With PET-OMat-S (machine-learned potential), we obtain for ordered ScMoSn₀.₇₅Ge₀.₂₅ (space group #107) (on the lattice of Sc4Nb4Sn3Ge) (remark: without LO-TO splitting) a highest optical phonon frequency at Γ of 225 cm⁻¹.
Calculations on B1 In3 N5 Sc1 (space group #160) with GGA-PBEsol yield a conduction-band effective mass of 0.11 m_0.
Calculations on ordered TaZrGe₀.₅Si₀.₅ (space group #99) (on the lattice of Ta2V2GeSi) with r²SCAN yield a mean nearest-neighbor separation of 2.479 Å and a ⟨d_NN⟩ (Zr site, 8-fold coordination) of 2.591 Å.
With DFT-LDA, we obtain for GaBP2 (space group R3m) (+3% biaxial strain in the (0001) plane) an E(ε) − E(0) of 20.25 meV/atom and a direction-averaged in-plane stress σ_ip (positive for tension) of 6.661 GPa.
With DFT-LDA, we obtain for C1 N3 Ta2 V2 (space group #156) a DOS near E_F (about ±0.2 eV) of 0.435 states/eV per atom.
Calculations on Cr3 Ta4 (space group #191) (+2.4% uniaxial strain along [0001]) with BEEF-vdW yield a volume of 16 A^3/atom.
With r²SCAN, we obtain for HgHfCl6 (space group R-3) (+4.5% uniaxial strain along [0001]) (remark: without LO-TO splitting) a highest optical phonon frequency at Γ of 335 cm⁻¹.
With PET-OMat-S (machine-learned potential), we obtain for Co1 In1 Mn1 Ni1 (space group #216) (remark: without LO-TO splitting) a highest optical phonon frequency at Γ of 232 cm⁻¹.
With PET-OMat-S+D3(BJ) (machine-learned potential), we obtain for K1 Se2 Ta1 (space group #187) a bulk modulus B of 71 GPa.
With DFT-LDA, we obtain for B2 ScZn (space group #221) a DOS near E_F (about ±0.2 eV) of 1.002 states/eV per atom, an average Fermi velocity of 3.173 10⁵ m/s, a shear modulus (VRH average) of 49.05 GPa, a Young's modulus (Voigt–Reuss–Hill average) of 124.9 GPa, an elastic stiffness constant C11 of 125.6 GPa and an elastic stiffness constant C12 of 75.03 GPa.
Calculations on Cr4 Nb1 Zr1 (space group #216) with GGA-PBEsol yield a calculated E_g of 0.0 eV.
With DFT-LDA, we obtain for LaGaTeSe (space group Pmc21) a mixing energy relative to LaGaSe₂ and LaGaTe₂ in the Pmc21 structure of -7.139 meV/atom.